DFT results

PBEsol on r²SCAN+rVV10 geometries run on Zr in place of Hf at the 180° domain wall on (110) in polar orthorhombic (Pca21) Hf0.5Zr0.5O2, with the tetragonal pattern reversed and the polar layers in register, cations ordered in planes that alternate along c, charge 0, defect at (0.5, 0.5, 0) of the non-polar parent's cell, one defect per 74 Å² of wall, wall moving with oxygen crossing the cation plane (remark: not checked against measurements; depends on the cell's width) finished: energy barrier for the domain wall to step through the defect in the easier direction = 0.242 eV, activation energy for the domain wall to step through the defect (harder direction) = 0.271 eV, overall activation energy for the domain wall to cross the defect, easier direction = 0.278 eV, overall activation energy for the domain wall to cross the defect, harder direction = 0.279 eV, domain-wall motion barrier without the defect, for the same wall area = 0.256 eV